An In atom (bonded to 1 H at 2.05 Å and 5 O at 2.09 to 2.30 Å; bonded to the added H; 1.1 Å into the amorphous In3GaZn2O8 from the interface) at an O vacancy with added H (charge +1; 0.8 Å into the amorphous In3GaZn2O8 from the interface) in a stack of a-Al$_2$O$_3$ on a-In$_3$GaZn$_2$O$_8$ was studied in PBEsol ΔSCF on HSE06 geometries (remark: atoms' shifts narrowly missed their lab check; one small model of the interface), where its core-level In 3d binding-energy shift (relative to the mean line inside the amorphous In3GaZn2O8 without the defect) equals 0.70 eV, its initial-state part of the In 3d shift (relative to the mean line inside the amorphous In3GaZn2O8 without the defect) equals 0.67 eV and its final-state (screening) part of the In 3d shift (relative to the mean line inside the amorphous In3GaZn2O8 without the defect) equals 0.03 eV. Within HSE06 ΔSCF on r2SCAN geometries, an In atom (with a share of the trapped electrons; neighbours O at 2.04, 2.20, 2.23 and 2.37 Å; nearest metal Zn at 2.94 Å; 2.05 Å from the defect) at an O vacancy holding one H (charge -1; as H on metal; the missing O was bonded to 3 In and 1 Zn; nearest metals In at 1.7 Å, Zn at 1.7 Å, In at 2.1 Å, In at 2.5 Å and Ga at 3.6 Å) in amorphous-phase InGaZnO$_4$ (remark: not checked against measurements; a learned potential made the glass; it may ionize in a larger cell; metals trap two of the electrons, and in HSE06 such forms are almost never as stable as charge +1; without the cell's charged background, about 0.2 eV higher per unit of positive charge) is found to have a core-level In 3d binding-energy shift (relative to its element's mean in the defect-free film) of -0.93 eV.